Calculated properties

| Crystal | Space group | Method | Density [g/cm³] | Mean distance to the nearest neighbour [Å] | Lattice constant a [Å] | Lattice constant b [Å] | Lattice constant c [Å] | Β of the conventional cell [°] |
|---|---|---|---|---|---|---|---|---|
| MgMoO4 | C2/c | DFT-HSE06 | 4.433 | 1.828 | 10.74 | 5.841 | 4.798 | 113.5 |